First-principles data

Formula  Symmetry  Method  Remark  Result
ordered In0.5Ga0.5Sb  Cm  PET-MAD-S 1.6 (machine-learned potential)  -  atomic volume 31.8 Å3/atom
Ba2SrWO6  R-3  DFT-PBEsol  -  ΔH_f -2.85 eV atom⁻¹
NbVC  P4/nmm  MACE-MPA-0 (machine-learned potential)  without LO-TO splitting  highest optical phonon frequency at Γ 604 cm-1
TiSiC2  P3m1  MACE-MPA-0 (machine-learned potential)  -  ΔH_f -0.13 eV atom⁻¹